Simulation summary

Cs2PoBr2Cl4 [I4/mmm] by r2SCAN+rVV10 => mean Bader charge (Cs) 0.87 e, mean Bader charge (Po) 1.87 e, mean Bader charge (Br) -0.55 e, mean Bader charge (Cl) -0.63 e
Ga2SnO4 [Ama2] by r²SCAN => mean Bader charge (Ga) 1.94 e, mean Bader charge (Sn) 1.45 e, mean Bader charge (O) -1.33 e
SrIrZn2Ga [P4/mmm] by r²SCAN => mean Bader charge (Sr) 1.42 e, mean Bader charge (Ir) -1.54 e, mean Bader charge (Zn) 0.03 e, mean Bader charge (Ga) 0.06 e
Li3AuO2 [P42/mnm] by r²SCAN => mean Bader charge (Li) 0.89 e, mean Bader charge (Au) 0.12 e, mean Bader charge (O) -1.39 e
Y2Ir5InGa2 [P4/mbm] by r²SCAN => mean Bader charge (Y) 1.81 e, mean Bader charge (Ir) -1.04 e, mean Bader charge (In) 0.70 e, mean Bader charge (Ga) 0.44 e
CuAlIBr3 [P1] by r2SCAN+rVV10 => mean Bader charge (Cu) 0.50 e, mean Bader charge (Al) 2.31 e, mean Bader charge (I) -0.62 e, mean Bader charge (Br) -0.73 e
CsNaMgI4 [P21/m] by r2SCAN+rVV10 => mean Bader charge (Cs) 0.84 e, mean Bader charge (Na) 0.88 e, mean Bader charge (Mg) 1.65 e, mean Bader charge (I) -0.84 e
MgNiAl3 [Pnma] by r²SCAN => mean Bader charge (Mg) 1.53 e, mean Bader charge (Ni) -3.99 e, mean Bader charge (Al) 0.82 e
SrMnO3 [Pm-3m] by r2SCAN+U => mean Bader charge (Sr) 1.62 e, mean Bader charge (Mn) 2.03 e, mean Bader charge (O) -1.22 e
Mn5GeB2 [I4/mcm] by r²SCAN => mean Bader charge (Mn) 0.53 e, mean Bader charge (Ge) -0.85 e, mean Bader charge (B) -0.89 e
Nb4VW5 [P4/mmm] by r²SCAN => mean Bader charge (Nb) 0.67 e, mean Bader charge (V) 0.76 e, mean Bader charge (W) -0.69 e
Sr2Pd3GeSb4 [P-4m2] by r²SCAN => mean Bader charge (Sr) 1.45 e, mean Bader charge (Pd) -0.70 e, mean Bader charge (Ge) -0.20 e, mean Bader charge (Sb) -0.15 e
YPtAu2 [Cmcm] by r²SCAN => mean Bader charge (Y) 1.90 e, mean Bader charge (Pt) -0.75 e, mean Bader charge (Au) -0.57 e
Cs2NaMn(CN)6 [P21/c] by r²SCAN => mean Bader charge (Cs) 0.91 e, mean Bader charge (Na) 0.90 e, mean Bader charge (Mn) 1.44 e, mean Bader charge (C) 0.76 e, mean Bader charge (N) -1.46 e
TiFePtGa [F-43m] by r²SCAN => mean Bader charge (Ti) 1.45 e, mean Bader charge (Fe) -0.12 e, mean Bader charge (Pt) -1.62 e, mean Bader charge (Ga) 0.29 e
Ge5Si11 [Cm] by r²SCAN => mean Bader charge (Ge) -0.26 e, mean Bader charge (Si) 0.12 e
PaHCl6 [P-1] by r2SCAN+rVV10 => mean Bader charge (Pa) 2.66 e, mean Bader charge (H) 0.43 e, mean Bader charge (Cl) -0.51 e
RbMgScF6 [Imma] by r²SCAN => mean Bader charge (Rb) 0.94 e, mean Bader charge (Mg) 1.80 e, mean Bader charge (Sc) 2.25 e, mean Bader charge (F) -0.83 e
C22H30N4O12Zn3 [P-1] by r2SCAN+rVV10 => mean Bader charge (N) -1.32 e, mean Bader charge (H) 0.08 e, mean Bader charge (Zn) 1.38 e, mean Bader charge (C) 0.64 e, mean Bader charge (O) -1.27 e
barium monoferrite [Cmc21] by r2SCAN+U => mean Bader charge (Ba) 1.63 e, mean Bader charge (Fe) 1.76 e, mean Bader charge (O) -1.29 e
Ca4MgPd3 [I4/mcm] by r²SCAN => mean Bader charge (Ca) 1.28 e, mean Bader charge (Mg) 1.33 e, mean Bader charge (Pd) -2.16 e
ScHfRh2 [P4/mmm] by r²SCAN => mean Bader charge (Sc) 1.58 e, mean Bader charge (Hf) 1.65 e, mean Bader charge (Rh) -1.62 e
C12H22O4Pb [P-1] by r2SCAN+rVV10 => mean Bader charge (Pb) 1.51 e, mean Bader charge (H) 0.01 e, mean Bader charge (C) 0.29 e, mean Bader charge (O) -1.27 e
Ca3RhIn2 [C2/c] by r²SCAN => mean Bader charge (Ca) 1.28 e, mean Bader charge (Rh) -1.52 e, mean Bader charge (In) -1.15 e